{"compound": "a-InGaZnO4", "system": "In atom (bonded to 6 O; 3.63 Å from the defect) at an O vacancy holding one H (charge +1; as H on metal; the missing O was bonded to 3 In and 1 Ga; nearest metals In at 1.9 Å, In at 2.1 Å, Ga at 2.4 Å, In at 2.4 Å and Ga at 3.3 Å)", "method": "DFT-r2SCAN", "remark": "such values missed their lab check, which had only other elements; a learned potential made the glass; includes a lasting rearrangement of the glass", "quadrupole coupling C_Q of ¹¹⁵In [MHz]": 216, "field-gradient asymmetry η": 0.58}